Computed values

Ag2GeS2Te in No. 44, keeping the Ag2SnS2Te lattice; SCAN (remark: doubtful: the gap is so narrow that the bands may be crossed or inverted); theoretical energy gap: 0.13 eV